Computed values

ZnGe₂ZrO₅ (P3m1) by HSE06@PBE → calculated band gap 2.09 eV
L10 NiFe, +1.5% strain applied along the [001] axis by GGA-PBE → mean strain normal to the load axis -0.448 %
CsNaPdI₂Br₄ (I4̄m2), external pressure of 3 GPa by r²SCAN → a-axis length 8.017 angstrom, lattice constant c 8.579 angstrom, density ρ 5.033 g cm⁻³, ⟨dNN⟩ 2.784 angstrom, shortest center-to-vertex distance in the Na coordination polyhedron 3.576 angstrom, d_max from Na to its first coordination shell 3.576 angstrom
Au₃TaSe₂Te₂ (Cmm2) by PBE+SOC → electron band mass 0.25 m0
DyTlSeTe (R3m) by GGA-PBE → E_f -1.18 eV per atom
NiO (P63/mmc) by GGA-PBE → calculated band gap 0.00 eV [measured: NiO (rock-salt, Fm-3m): band gap 4.0 eV (approximate, gap for the d states)]
Hg4S2SeTe (P1), Cm order with 54% unlike pairs by GGA-PBEsol → a-axis length 4.316 angstrom, unit-cell edge length b 7.483 angstrom, lattice constant c 7.484 angstrom, density ρ 7.817 g cm⁻³, ⟨dNN⟩ 2.591 angstrom
CaPbZr2O6 (P4/mmm) by GGA-PBE → calculated band gap 2.84 eV